Calculated properties

At the RPBE on rescaled rev-vdW-DF2 geometries level, Sb in place of one Ti atom 0.6 Å below the Si/Ti-terminated C54-TiSi2(131) surface (axes a < b < c, Sb relaxes off the site) (remark: the same calculation in rev-vdW-DF2 missed its lab check on pure metals) shows a substitution energy (Sb taken from gaseous SbH3 minus 3/2 H2, Ti returned to solid Ti) of 1.03 eV and a segregation energy (from the like site 4.6 Å deep, negative if this site is favored) of -2.44 eV.

According to G₀W₀@r2SCAN + r2SCAN relaxation energies, Rh on Al's site in InAlP2 (space group P-4m2) (remark: less sure for a partly filled d or f shell; a charge may not be stable; a lower state may be missing; not converged with the cell's size; not checked against measurements) has a transition level above valence band (+2/+1) of 0.15 eV.

According to r2SCAN meta-GGA, an O atom (bonded to 3 Ga; 3.92 Å from the defect) at an O vacancy holding two H (charge +2; as one H on metal and a hydroxyl; the missing O was bonded to 3 Ga; nearest metals Ga at 1.8 Å, Ga at 1.9 Å, Ga at 2.3 Å, Ga at 3.0 Å and Ga at 3.7 Å) in amorphous-phase Ga₂O₃ (remark: not checked against measurements; a learned potential made the glass; without the cell's charged background, about 0.2 eV higher per unit of positive charge; with the core hole its sign may differ) has an initial-state O 1s binding-energy shift (relative to its element's mean in the defect-free film) of 0.78 eV and an initial-state O 1s binding-energy shift (relative to the same atom without the defect) of 0.32 eV.

According to DD-PBE0 on HSE06 geometries, a hydrogen interstitial next to yttrium incorporated on the zirconium sublattice in Hf1 O4 Zr1 (space group Pc) (polar orthorhombic phase, Hf and Zr in alternate (001) planes, charge -1, spin 1/2, about C1 symmetry, nucleus: Hf with 7 O at 2.04 to 2.28 Å and 1 H at 2.40 Å, 3.38 Å from the atom with the most spin) (remark: this charge is never the stable one) has a net spin on the atom (in its Voronoi cell) of 0.030 electrons.

At the r2SCAN-D4//ωB97X-D3(BJ) level, the homogeneous gas-phase protolytic reaction between Sc(OH)₂Br and H₂O producing Sc(OH)₃ and HBr (remark: the same calculation in ωB97M-V missed its lab check on transition metals' reaction enthalpies; a structure keeps a stray imaginary mode) shows a reaction enthalpy at 298 K of 53.5 kJ/mol.

According to r2SCAN meta-GGA, an H atom (of a hydroxyl; nearest O at 0.978 and 1.97 Å; its O has Zn at 2.13 Å (which has 5 O), In at 2.17 Å (6 O), In at 2.27 Å (6 O)) at interstitial H (charge +1; as a hydroxyl; nearest metals Zn at 2.4 Å, In at 2.5 Å, Zn at 2.5 Å, In at 2.9 Å and Zn at 3.1 Å) in amorphous In-Zn mixed oxide with a molar In-to-Zn ratio of 2:1 (remark: such values missed their lab check, which had only other elements; a learned potential made the glass) has a quadrupole coupling C_Q of ²H of 0.259 MHz and a field-gradient asymmetry η of 0.04.

At the r2SCAN with a full core hole level, an O atom (neighbours Ga at 1.83 Å (which has 4 O), Ga at 2.07 Å (5 O), In at 2.26 Å (6 O), In at 2.45 Å (6 O)) in a-In–Ga–Zn–O with cation ratio In:Ga:Zn = 4:1:1 (pristine, quenched model 6, 1 eV broadening, energies calibrated against the measured ZnO peak) (remark: not checked against measurements; a learned potential made the glass) shows a peak cross-section of the O K-edge absorption (1st of 4 peaks) of 1.05 Mb, a peak cross-section of the O K-edge absorption (2nd of 4 peaks) of 1.13 Mb, a peak cross-section of the O K-edge absorption (3rd of 4 peaks) of 0.80 Mb and a peak cross-section of the O K-edge absorption (4th of 4 peaks) of 0.58 Mb.

According to rev-vdW-DF2, CH₃CH₂OH adsorbed on the Rh(111) surface precovered with 3.0 × 10^14 PF₃/cm² (supercell area of 1.01 nm²) has a net Bader charge on the adsorbate of 0.10 e, a work function change on adsorption of -0.57 eV and a highest harmonic wavenumber of the adsorbate of 3550 cm-1.

According to RPBE on r2SCAN geometries, beryllium incorporated on the molybdenum sublattice in orthorhombic Mo1 N1 (space group Pnma) (chemical-potential range limited by precipitation of the pure elements or by vacancies forming spontaneously, without other compounds as competing phases) (remark: not checked against measurements; the perfect host can distort, which makes this less sure) has a solution energy (Mo-rich, Be from bulk Be) of 0.24 eV and a solution energy (N-rich, Be from bulk Be) of -0.20 eV.

According to PBEsol on r2SCAN+rVV10 geometries, perovskite-phase BaZrO₃ with Nb occupying 1 of the Zr sites and N occupying 1 of the O sites in 8 formula units (lowest-energy configuration found, zero stress, space group P4, pseudocubic axes with a ≤ b ≤ c) (remark: this method missed its lab check) has an optical permittivity along a of 5.10, an optical permittivity along b of 5.10 and an optical permittivity along c of 5.21.

At the r2SCAN + T-matrix and Boltzmann transport level, niobium incorporated on the gallium sublattice in As1 Ga1 (charge state +1, 1 unpaired electron, free-carrier scattering neglected, defect concentration 1 × 10²⁰ cm⁻³) (remark: this method missed its lab check on dopants that give free carriers; leaves out scattering by the defect's spin or reorientation; sensitive to a small gap between the defect's levels) shows a lattice thermal conductivity at 300 K (with only the defect's mass change) of 40.3 W/(m K).

According to r2SCAN molecular dynamics, the recoil ejection of SiCl from the surface of Si0.5Ge0.5(100)-(2×1), with one H on each dimer atom, then modified (H replaced by Cl: 1.6 per nm²) (kick along the outward normal to the group SiCl as a whole, which has 3 Si-Ge bonds to the surface and whose Si lies 1.94 Å below the highest atom, 1.22 nm² cell at 0 K, one trajectory after a recoil of 8.05 eV) has a magnetic moment within the SiCl's atomic spheres (at 10.32 fs) of 0.00 μB, a magnetic moment within the SiCl's atomic spheres (at 23.74 fs) of 0.00 μB, a magnetic moment within the SiCl's atomic spheres (at 36.57 fs) of 0.00 μB, a magnetic moment within the SiCl's atomic spheres (at 54.17 fs) of 0.10 μB, a magnetic moment within the SiCl's atomic spheres (at 73.97 fs) of 0.00 μB and a magnetic moment within the SiCl's atomic spheres (at 98.17 fs) of 0.00 μB.

According to LC-ωPBE, a Ge dangling bond (backed by three Si) near the interface of SiO2 on relaxed Si0.75Ge0.25(001) (0.5 Å into the Si0.75Ge0.25 from interface 2, total charge 0, reaction: Ge• + HF → Ge-F + H) (remark: one path at one site in one model; not checked against measurements) has a reaction energy from separated reactants to separated products of 1.05 eV.

According to ωB97M-V/C-PCM//B3LYP-D4, the aqueous cleavage of the Ge-O bond of Ge(OH)3-OGe(OH)3 (a cluster model of GeO2) by F⁻ (4 further explicit waters, etchant at 1 mol/L, associative path) (remark: this method missed its lab check) has a Gibbs energy of the reactant complex relative to the separated reactants (25 °C) of -19.0 kJ/mol, a Gibbs energy of the first transition state relative to the separated reactants (Ge-F forms, 25 °C) of -8.7 kJ/mol, a Gibbs energy of the first intermediate relative to the separated reactants (adduct, 25 °C) of -32.2 kJ/mol, a Gibbs energy of the second transition state relative to the separated reactants (H transfer, 25 °C) of 39.4 kJ/mol, a Gibbs energy of the second intermediate relative to the separated reactants (adduct, 25 °C) of 25.5 kJ/mol and a Gibbs energy of the third transition state relative to the separated reactants (Ge-O breaks and H transfer, 25 °C) of 29.3 kJ/mol.

According to rev-vdW-DF2, the band of the wag of CH2 bonded to two C (mixed with the bend of CH bonded to two C and Ru; C-C stretch of CH bonded to two C and Ru; one mode per cell) at the reacting site after the step O-H* + Ru(EtCp)2 → O-Ru(EtCp)* + EtCpH on hydroxylated α-Al2O3(0001), with 15.3 bridging OH per nm² (1.4 nm² cell) (remark: not checked against measurements; the product may have lower forms) has an infrared intensity (per cell, field normal to the surface) of 3.4 km/mol.

At the HSE06 hybrid DFT level, technetium incorporated on the hafnium sublattice in monoclinic HfO₂ (charge +2, spin 1/2, about C1 symmetry, nucleus: Hf with 7 O at 2.02 to 2.27 Å, 3.32 Å from the atom with the most spin) (remark: hardly checked against measurements for such a metal; the isotropic part lacks core polarization) shows an isotropic ¹⁷⁷Hf hyperfine coupling a of 8.16 MHz and an axial ¹⁷⁷Hf hyperfine coupling b (A∥ = a + 2b) of 0.73 MHz.